Computed values

With DFT-PBEsol, we obtain for BaSe$_3$ [P$\bar{4}$2$_1$m] (pressurized to 0.5 GPa) (remark: without LO-TO splitting) a maximum zone-center phonon frequency (no LO-TO splitting) of 242 1/cm.